| compound | symmetry | case | theory | remark | result |
|---|---|---|---|---|---|
| bixbyite In₂O₃ | Ia-3 | N_O, q = -1, defect density 1×10²⁰ cm⁻³, without phonon-carrier scattering | PBEsol (partly with r2SCAN force constants) + T-matrix and Boltzmann transport | the same calculation in r2SCAN missed its lab check on dopants that give free carriers; the defect's scattering is probably a little low | lattice thermal conductivity (LTC) at T = 200 K 21.6 W/(m·K); lattice thermal conductivity (LTC) at T = 400 K 9.09 W/(m·K); lattice thermal conductivity (LTC) at T = 600 K 6.02 W/(m·K) |
| monoclinic Al7 B1 N8 | Cm | Taᵢ, ordered alloy | HSE06 | a lower state may be missing; the guest may have taken a host atom's site; this method missed its lab check on levels | PL band width W(300 K) for hole capture by the +2 state 0.61 eV |
| wurtzite ZnO(10-10) fluorinated to 11.9 F/nm² | - | Si atom (bonded to 3 C and Cl) of intact adsorbed SiMe3Cl, at a coverage of 0.75/nm² | r2SCAN ΔSCF on r2SCAN+rVV10 geometries | not checked against measurements; the surface is metastable, as it has a lower form; at best metastable, as a reacted form is lower; a bond of the surface opens | Si 2p3/2 photoelectron line shift in binding energy, with Si coordinated to 3 C and one Cl in TMCS vapor set to zero 0.91 eV; initial state contribution to the Si 2p3/2 XPS shift relative to Si bonded to 3 C and Cl in SiMe3Cl vapour 1.78 eV; final-state contribution to the Si 2p3/2 core-level shift vs. Si bonded to 3 C and Cl in gas-phase SiMe3Cl -0.87 eV |
| α-cristobalite SiO₂(101) with a single-silanol surface concentration of 4.9 × 10¹⁴ cm⁻² | - | reaction Ge-O-H* + TiCl4 → Ge-O-TiCl3* + HCl (next cycle's ligand exchange; following O-H* + GeCl4 → O-GeCl3* + HCl and then O-GeCl3* + H2O → O-GeCl2(OH)* + HCl and then O-GeCl2(OH)* + H2O → O-GeCl(OH)2* + HCl and then O-GeCl(OH)2* + H2O → O-Ge(OH)3* + HCl; the grafted Ge is bonded to one O of the surface), simulation box cross-sectional area: 1.63 nm2 | RPBE//r2SCAN+rVV10 | r2SCAN+rVV10 missed its lab check on barriers | forward barrier from the adsorbed state 0.57 eV; barrier height measured from the separated reactants 0.92 eV; activation barrier for the reverse reaction, starting from the adsorbed products 0.81 eV; effective barrier with desorption included (largest climb from any state to a later one along the reaction path) 0.92 eV |
| reaction Si2Cl6* → 2 SiCl3* on Si-terminated tetragonal MoSi2(112) precovered with 1.8 C6H6 per nm² | - | slab area 1.65 × 10⁻¹⁴ cm² per cell | rev-vdW-DF2 | this method missed its lab check on clean surfaces' barriers; only an estimate, as no saddle converged; further bonds break past the saddle | activation energy from the adsorbed reactant 1.05 eV; E_TS − E(gas-phase reactant) 0.31 eV |
| amorphous indium-zinc oxide (5:1 In:Zn) | - | O atom (bonded to 3 In and 1 Zn; 2.88 Å from the defect) at an O vacancy holding one H (charge +1; as H on metal; the missing O was bonded to 1 In and 2 Zn; nearest metals Zn at 1.8 Å, Zn at 1.9 Å, In at 2.0 Å, In at 3.2 Å and In at 3.7 Å) | LAK on r2SCAN geometries | such values missed their lab check; a learned potential made the glass | ¹⁷O quadrupolar coupling constant C_Q -1.84 MHz |
| CH₃O adlayer on Al-terminated NiAl(100) | - | slab area 1.0 × 10⁻¹⁴ cm² per cell | rev-vdW-DF2 | not checked against measurements; the surface itself rearranges; at best metastable in rev-vdW-DF2; may be far too high, as forms that rebuild the surface were set aside | average formation energy per adsorbate at a coverage of 13.1 nm⁻², relative to gas-phase CH₄, H₂O and H₂ 0.32 eV |
| hydroxylated (001) surface of anatase TiO₂ with 4.7 terminal OH groups per nm² | - | Ti atom (in C11H18OTi; bonded to O and 5 C, and to 2 O of the surface) of the adsorbed product of the step O-H* + O-Ti(C5Me5)(OMe)2* → (O)2Ti(C5Me5)(OMe)* + MeOH (earlier: Ti(C5Me5)(OMe)3 binds at O-H and loses OMe as MeOH), at a coverage of 0.78/nm² | r2SCAN ΔSCF on r2SCAN+rVV10 geometries | its lab check passed, but had no case like this; the real surface's full reconstruction is left out; the product may have lower forms; less sure for a transition metal in a compound | XPS chemical shift of Ti 2p3/2 from the substrate component -1.28 eV; Ti 2p3/2 core-level shift excluding final-state screening, relative to the same line of the substrate -1.21 eV; final-state relaxation term in BE(Ti 2p3/2) − BE(substrate Ti 2p3/2) -0.07 eV |